{"compound": "MgCo2Pb", "space_group": "P4/mmm", "method": "MACE-MPA-0 (machine-learned potential)", "elastic tensor component C44 [GPa]": 65.07, "isotropic Poisson ratio (VRH)": 0.287, "vL (polycrystal) [km/s]": 4.160, "polycrystalline transverse sound velocity [km/s]": 2.273, "Debye temperature ΘD from the average sound velocity [K]": 303.6}
{"compound": "Mn3Sn2", "space_group": "Pnma", "system": "applied [100]–[010] shear of +1.8%", "method": "r²SCAN", "computed band gap [eV]": 0.0}